DFT results

At the PET-MAD-S 1.6 (machine-learned potential) level, AuAg7Ca2P4 (space group Pm) shows an atomic volume of 19 Å³ per atom. At the r2SCAN+SOC level, a (11-20) slab of WV4 (space group R-3m) (thickness t = 8.5 Å) shows a work function Φ of 4.9 eV. According to DFT-r2SCAN, InHf4N (space group P2/m) (remark: doubtful: the average over energy may be far from the value at the Fermi level itself, and can even change the other way) has an average DOS within approximately ±0.4 eV of the Fermi level of 0.544 states/eV per atom. At the DFT-PBEsol level, neutral nitrogen in an interstitial position in AlIrO4 (space group I41md) (48-site supercell, all Δμ = 0 relative to the elemental phases) shows a ΔE_f of 4.6 eV. At the DFT-HSE06 level, aluminum-site rhodium in L12 AlNi3 (1 out of 8) (remark: doubtful) shows a substitutional energy of 2.1 eV. At the r2SCAN+SOC level, silicon-site arsenic (next to 6 Mo, 3 Si and 1 Ti) in Mo4Ti2Si5 (space group C2/c) (1 out of 20) (remark: doubtful: it includes the strain energy of another functional's geometry) shows a substitutional energy of 0.8 eV. At the PET-OMAD-S+D3(BJ) (machine-learned potential) level, a neutral Se vacancy (site 2 of 4) in Ga3AlSe4 (space group P63mc) (48-atom cell, from the pure elements) shows a ΔE_f of 3.3 eV. At the r2SCANh level, a neutral lanthanum antisite on the zirconium site in TiZrLa2O7 (space group Imma) (calculated in a cell of 44 atoms) (remark: doubtful: the k-points may have missed a band edge, or a crossing of bands) shows a calculated ε(lowest unoccupied) − ε(highest occupied) of 0.265 eV. According to MVS, Zr3Nb2Ge3 (space group P63/mcm) has an average DOS within approximately ±0.4 eV of the Fermi level of 0.539 states/eV per atom. According to DFT-HSE06, a (110) slab of CuNiPdLa2 (space group P21/m) (thickness t = 14.1 Å) (remark: doubtful: it includes the strain energy of another functional's geometry) has a surface energy per unit area of 1.1 J/m². According to PBEsol+DMFT, NbZrPb2O6 (space group R3m) has a largest long-lived d-shell local moment in the paramagnetic state of 0.372 μB and a maximum equal-time d-shell moment of 1.469 μB. At the DFT-r2SCAN level, Ag3Ta (space group P4/mmm) shows a reflectance at 589 nm of 58.82 %, an imaginary part of the refractive index at 589 nm of 3.599 and a refractive index at a wavelength of 193 nm of 1.132. According to DFT-r2SCAN, scandium-site tantalum in Zn3IrSc4 (space group P4/mmm) (1 out of 16) has a substitutional energy of 1.2 eV. At the PET-MAD-S 1.6 (machine-learned potential) level, rubidium-site potassium in CdRbCO3F (space group P-6c2) (1 out of 6) shows a substitutional energy of 0.0 eV. According to DFT-r2SCAN, Sn2CdPbSe4 (space group P2/m) has an a-axis length of 7.339 Å, a lattice parameter b of 4.220 Å and a lattice parameter c of 7.362 Å. At the DFT-r2SCAN level, the (11-20) surface of InSnSb (space group R3m) (4.2 Å film) (remark: doubtful) shows an average DOS within approximately ±0.2 eV of the Fermi level of 0.411 states/eV per atom.